1. RuTa$_3$ (space group Pm-3n): PET-MAD-S 1.6 (machine-learned potential) structural energy difference relative to the P4/mmm form 17.13 meV atom⁻¹
2. InAu$_2$Pd (space group I-4m2): LDA (VWN) (remark: doubtful: it includes the strain energy of another functional's geometry) structural energy difference relative to the P4/mmm form 10.62 meV atom⁻¹
3. PtTa (space group Cmcm): EAM (force field) structural energy difference relative to the P4/mmm form -68.85 meV atom⁻¹
4. SrCaTe2 (space group R3m): PET-OMat-S (machine-learned potential) structural energy difference relative to the P4/mmm form 49.81 meV atom⁻¹